Calculated properties

compound, symmetry, system, method, result
La₂Au₄ZnCd₃, C222, -, MACE-MPA-0 (machine-learned potential), volume 23.3 Å³/atom
KAlS₂, I-42d, -, GGA-PBEsol, mean electron effective mass 0.31 m_e
Zr3RuCd2, P4/mmm, -, GGA-PBEsol, bulk modulus 120 GPa
Sc₂SbSe, R-3m, -, r²SCAN, lowest optical phonon at the zone centre (negative if imaginary) 140.3 cm⁻¹; resistivity from phonons at 300 K (in the basal plane) 31.74 μΩ cm; resistivity from phonons at 300 K (along c) 33.89 μΩ cm; electron-phonon coupling constant λ 0.408; electrons' mean free path at 300 K 5.221 nm
chalcopyrite MgSiN₂, -, at 5 GPa, LDA, volume 10.2 Å³/atom
Mo₃S₄SeTe, Cm, at 6 GPa, r2SCAN+D3(BJ), theoretical band gap 0.61 eV
Sc4Ga2N, I4/mmm, -, LDA, formation energy -1.09 eV/atom
SnGe2S6, C2/c, on the lattice of SnGe2Se6, GGA-PBEsol, theoretical band gap 1.48 eV
LiRu2Si, Fm-3m, -, mBEEF, density of states within about 0.2 eV of the Fermi level 0.916 states/eV per atom; mean Fermi velocity 5.530 10⁵ m/s
quartz-type AlAsO₄, -, +1.5% (0001) biaxial strain, r²SCAN, lowest optical phonon at the zone centre (negative if imaginary) 48.61 cm⁻¹
Ba₂ScAuO₆, Fm-3m, -, GGA-PBEsol, lowest optical phonon at the zone centre (negative if imaginary) 102.0 cm⁻¹; mean electronic relative permittivity 6.462; mean lattice thermal conductivity at 300 K 5.791 W/(m K); mean lattice thermal conductivity at 300 K with a single isotope of each element 5.808 W/(m K); long-wavelength refractive index (mean over directions) 2.542; birefringence (extraordinary less ordinary index) 0.000
ZnCd₄S₂Se₃, R3m, -, PET-OMAD-S (machine-learned potential), volume 25.6 Å³/atom